{"formula": "SrB6", "sg": "Pm-3m", "xc": "r2SCAN meta-GGA", "calculated occupied-unoccupied gap [eV]": 0.000}